[r2SCAN] Pd2Au5Zn5 in C2/m: palladium electric field gradient (Vzz) = -1.93 ×10²¹ V/m², EFG asymmetry (Pd) = 0.56, magnitude of CQ(Pd) = 30.8 MHz, highest-frequency Pd NQR line = 8.76 MHz
[r2SCAN] Sc3TiZn4 in P4/mmm: titanium electric field gradient (Vzz) = -0.92 ×10²¹ V/m², EFG asymmetry (Ti) = 0.98, magnitude of CQ(Ti) = 5.52 MHz, highest-frequency Ti NQR line = 1.06 MHz
[r2SCAN] Mg4AlSn in P4/mmm: magnesium electric field gradient (Vzz) = 0.16 ×10²¹ V/m², EFG asymmetry (Mg) = 0.07, magnitude of CQ(Mg) = 0.757 MHz, highest-frequency Mg NQR line = 0.227 MHz, aluminum electric field gradient (Vzz) = -0.99 ×10²¹ V/m², EFG asymmetry (Al) = 0.00
[r2SCAN] VNi9Zn2 in P4/mmm: vanadium electric field gradient (Vzz) = 0.29 ×10²¹ V/m², EFG asymmetry (V) = 0.00, magnitude of CQ(V) = 0.365 MHz, highest-frequency V NQR line = 0.078 MHz, zinc electric field gradient (Vzz) = 0.15 ×10²¹ V/m², EFG asymmetry (Zn) = 0.00